Relaxed structures from a DFT study of the aqueous equilibrium [Pb(C3H3O4)(H2O)3]⁺ ⇌ [Pb(C3H2O4)(H2O)3] + H⁺; ligand, in any protonation state: malonate

They can include metastable forms and fragments. Learned potentials proposed many of the starting structures.

A dissolved species (3 C, 9 H, 7 O and 1 Pb atoms, charge +1, singlet), relaxed in B3LYP-D4 in a continuum of water:
20
pbc="F F F"
Pb 0.143 -2.387 0.067
O -1.885 -0.68 -0.433
C -1.01 0.199 -0.631
O 0.226 -0.087 -0.738
C -1.398 1.665 -0.659
C -1.166 2.3 0.692
O -0.769 1.714 1.687
O -1.453 3.598 0.695
H -0.801 2.214 -1.402
H -2.461 1.789 -0.916
O 0.542 -2.628 -2.496
O 0.062 -0.944 2.261
O 2.623 -1.794 0.121
H -1.299 3.972 1.584
H 0.915 -1.813 -2.871
H 1.188 -3.321 -2.708
H -0.196 -0.018 2.056
H 0.949 -0.879 2.651
H 2.744 -0.83 0.087
H 3.045 -2.071 0.952

A dissolved species (3 C, 13 H, 9 O and 1 Pb atoms, charge +1, singlet), relaxed in B3LYP-D4 in a continuum of water:
26
pbc="F F F"
Pb 1.422 -0.708 -0.561
O -0.132 -0.612 1.536
C -1.001 0.079 0.956
O -0.87 0.429 -0.264
C -2.238 0.507 1.727
C -3.269 1.377 1.026
O -4.269 1.766 1.609
O -3.053 1.697 -0.238
H -2.754 -0.401 2.08
H -1.916 1.035 2.638
O 0.243 -1.067 -3
O -0.001 -2.913 -0.489
O 2.174 1.534 0.787
O 1.449 1.865 -1.877
O 2.726 -1.963 1.462
H -2.174 1.279 -0.52
H -0.707 -1.233 -2.89
H 0.288 -0.22 -3.473
H 0.451 -3.656 -0.921
H -0.134 -3.202 0.429
H 2.092 2.048 -0.041
H 3.122 1.535 0.994
H 2.009 1.992 -2.659
H 0.573 2.187 -2.14
H 3.646 -1.66 1.528
H 2.321 -1.695 2.303

A dissolved species (3 C, 7 H, 6 O and 1 Pb atoms, charge +1, singlet), relaxed in B3LYP-D4 in a continuum of water:
17
pbc="F F F"
Pb 2.325 0.388 -1.491
O 0.843 1.981 0.146
C -0.14 1.316 -0.255
O -0.071 0.543 -1.268
C -1.437 1.322 0.531
C -1.464 0.161 1.498
O -2.59 0.117 2.201
O -0.568 -0.656 1.643
H -1.547 2.252 1.109
H -2.306 1.229 -0.138
O 1.483 -1.637 -2.732
O 1.938 -1.116 0.443
H -2.57 -0.641 2.818
H 0.53 -1.577 -2.915
H 1.904 -1.751 -3.601
H 2.603 -0.983 1.138
H 1.066 -0.949 0.873

A dissolved species (3 C, 11 H, 8 O and 1 Pb atoms, charge +1, singlet), relaxed in B3LYP-D4 in a continuum of water:
23
pbc="F F F"
Pb -0.935 -0.055 -1.792
O 0.946 -1.53 -0.736
C 1.74 -0.557 -0.592
O 1.566 0.558 -1.157
C 2.896 -0.706 0.386
C 2.454 -0.322 1.778
O 1.324 0.024 2.088
O 3.442 -0.401 2.663
H 3.742 -0.061 0.106
H 3.255 -1.745 0.421
O -0.806 2.6 -1.664
O -1.09 0.306 0.682
O -2.096 -2.313 -0.963
O -3.435 0.807 -1.142
H 3.117 -0.153 3.551
H -1.582 2.96 -1.204
H -0.048 2.878 -1.124
H -1.402 1.206 0.867
H -0.23 0.223 1.155
H -3.06 -2.25 -1.055
H -1.949 -2.414 -0.008
H -4.065 0.648 -1.864
H -3.787 0.297 -0.395

A dissolved species with 12 outer waters (3 C, 37 H, 21 O and 1 Pb atoms, charge +1, singlet), relaxed in B3LYP-D4 in a continuum of water:
62
pbc="F F F"
Pb 1.531 -0.908 -0.404
O -0.361 -2.309 2.372
C -1.06 -1.471 1.761
O -0.721 -0.913 0.662
C -2.399 -1.069 2.37
C -3.36 -0.247 1.533
O -4.498 -0.006 1.926
O -2.938 0.214 0.379
H -2.926 -1.967 2.724
H -2.176 -0.478 3.276
O -0.097 -1.182 -2.46
O 0.935 -3.475 0.195
O 1.65 0.708 1.674
O 1.666 1.583 -1.455
O 3.719 -1.836 1.096
H -1.982 -0.102 0.251
H -0.468 -2.092 -2.345
H -0.854 -0.546 -2.413
H 1.791 -3.95 0.337
H 0.561 -3.272 1.08
H 2.419 1.282 1.458
H 1.916 0.1 2.403
H 1.671 1.333 -2.41
H 0.802 2.031 -1.281
H 4.398 -1.123 0.994
H 3.31 -1.713 1.98
O 3.451 -4.48 0.582
H 3.884 -4.759 -0.24
H 3.74 -3.546 0.728
O -4.34 2.391 -1.975
H -3.644 1.715 -2.107
H -4.875 2.084 -1.204
O -0.762 2.578 -0.746
H -0.801 2.427 0.231
H -1.352 3.349 -0.928
O -5.911 1.68 0.201
H -5.444 1.06 0.808
H -6.72 1.214 -0.059
O -0.68 2.097 1.952
H 0.177 1.605 1.94
H -0.497 2.909 2.448
O 2.097 -1.436 3.307
H 1.228 -1.829 3.062
H 2.177 -1.522 4.268
O 1.498 0.486 -3.977
H 0.994 -0.267 -3.597
H 2.316 0.1 -4.325
O -2.694 4.458 -1.264
H -3.353 3.77 -1.543
H -2.572 5.023 -2.041
O 5.468 0.23 0.735
H 6.022 0.137 -0.055
H 4.851 0.976 0.535
O 3.574 2.174 0.371
H 2.961 2.08 -0.401
H 3.773 3.119 0.451
O -1.964 0.826 -2.444
H -1.505 1.429 -1.801
H -1.771 1.204 -3.315
O -0.911 -3.695 -1.805
H -0.24 -3.76 -1.083
H -0.708 -4.42 -2.414

A dissolved species with 12 outer waters (3 C, 33 H, 19 O and 1 Pb atoms, charge +1, singlet), relaxed in B3LYP-D4 in a continuum of water:
56
pbc="F F F"
Pb -1.098 -2.002 -0.884
O -3.504 -0.118 -1.535
C -2.531 0.648 -1.669
O -1.321 0.234 -1.749
C -2.717 2.159 -1.713
C -1.973 2.812 -0.572
O -1.865 2.273 0.532
O -1.469 3.987 -0.85
H -2.351 2.553 -2.672
H -3.782 2.418 -1.614
O 0.027 -2.072 -3.147
O -1.361 -0.456 1.241
O 1.227 -1.483 -0.333
H -0.945 4.386 -0.07
H 0.691 -1.348 -3.24
H 0.565 -2.901 -3.195
H -1.629 0.446 0.966
H -0.516 -0.323 1.745
H 1.32 -0.498 -0.467
H 1.561 -1.693 0.576
O 0.833 -0.019 2.815
H 1.515 -0.701 2.631
H 0.422 -0.247 3.684
O 4.818 -1.97 0.46
H 5.264 -1.109 0.473
H 4.42 -2.041 -0.439
O -2.748 -1.355 3.451
H -3.546 -0.825 3.594
H -2.36 -1.016 2.608
O -0.589 -0.731 5.053
H -0.808 0.001 5.65
H -1.429 -0.932 4.57
O 3.32 -2.322 -1.873
H 3.282 -1.612 -2.543
H 2.539 -2.101 -1.307
O 2.551 -2.019 1.978
H 2.471 -2.897 2.379
H 3.428 -2.005 1.514
O 1.764 -4.214 -3.191
H 1.543 -4.928 -2.573
H 2.432 -3.665 -2.718
O -6.067 0.759 -1.039
H -5.146 0.478 -1.254
H -6.444 1.035 -1.888
O 0.047 5.021 1.004
H -0.421 5.444 1.742
H 0.482 4.231 1.393
O 2.074 -0.166 -3.308
H 1.912 0.442 -2.556
H 2.137 0.4 -4.092
O 0.758 2.37 1.472
H 0.903 1.597 2.066
H -0.202 2.333 1.276
O 1.162 1.111 -0.981
H 1.132 1.639 -0.148
H 0.222 0.994 -1.25
